## zinc-blende GaSb in F-43m, (110) surface, 8.8 Å film
PBE results
electron affinity: 4.01 eV
measured: electron affinity 4.06 eV (single crystal, (110) face, photoelectric threshold minus gap)

## PtNiGe2 in P21/m, (010) surface, 3.6 Å film
PBEsol results
density of states within about 0.2 eV of the Fermi level: 0.496 states/eV per atom